First-principles data

r2SCAN run on silver (space group Fm-3m), free-standing (111) slab, 1.19 nm thick,, slab of 5 atomic layers, ordered O adlayer (6.9 atoms/nm²) on the top surface (remark: magnetic here, unlike the bulk, perhaps spuriously) finished: height of O above the film's highest atom = 1.12 Å, shortest distance from adsorbed O to Ag = 2.09 Å